Computed values

Crystal  Space group  Theory  Result  experiment
PbCoRuO6  P312  HSE06  calculated least direct gap 0.92 eV  -
Rb2AgAsS4  Fddd  HSE06  calculated least direct gap 2.97 eV; calculated band gap with spin-orbit coupling 2.71 eV  -
silver metavanadate  P21/m  HSE06  calculated least direct gap 3.24 eV; calculated band gap with spin-orbit coupling 2.87 eV  -
CsCuPaSe3  Cmcm  HSE06  calculated least direct gap 2.15 eV  -
Na3BaSr2Bi3  Amm2  HSE06  calculated least direct gap 0.89 eV; calculated band gap with spin-orbit coupling 0.38 eV; calculated least direct gap with spin-orbit coupling 0.38 eV  -
CsNaHfF6  P-31c  HSE06  calculated least direct gap 8.96 eV; calculated band gap with spin-orbit coupling 8.93 eV; calculated least direct gap with spin-orbit coupling 8.93 eV  -
LiBiW2O8  P2/c  HSE06  calculated least direct gap 3.43 eV; calculated band gap with spin-orbit coupling 2.89 eV; calculated least direct gap with spin-orbit coupling 3.06 eV  -
RbScIn2Br6  R-3  HSE06  calculated least direct gap 3.67 eV; calculated band gap with spin-orbit coupling 3.61 eV  -
RbAgPuBr6  P-31c  HSE06  calculated least direct gap 1.46 eV  -
Na2CrCl2F2  P-1  r²SCAN+U  calculated least direct gap 2.22 eV  -
zinc tin phosphide  P-4m2  GW (G0W0 from r²SCAN)  calculated least direct gap 1.40 eV; quasiparticle weight at valence top 0.76; quasiparticle weight at conduction bottom 0.78; calculated band gap with spin-orbit coupling 1.36 eV; calculated least direct gap with spin-orbit coupling 1.38 eV  ZnSnP2 (chalcopyrite, I-42d): band gap 1.45 eV
GdMnO3  Pnma  HSE06  calculated least direct gap 1.83 eV  -